Calculated properties

We ran PBE on 2H-SiC (P63mc) (started as wurtzite) (remark: doubtful: it includes the strain energy of another functional's geometry) and found that its structural energy difference relative to the P63mc form is 3.45 meV atom⁻¹.

We ran SevenNet-0 (machine-learned potential) on 15R-ZnS (R3m) and found that its structural energy difference relative to the P63mc form is -0.57 meV atom⁻¹.

When WN (P63/mmc) is calculated with revPBE (remark: doubtful: it includes the strain energy of another functional's geometry), the structural energy difference relative to the P63mc form is -5.21 meV atom⁻¹.

When 9R-BaMnO3 (R-3m) is calculated with r2SCAN (remark: not the ground state; doubtful: it includes the strain energy of another functional's geometry), the structural energy difference relative to the P63mc form is -11.93 meV atom⁻¹.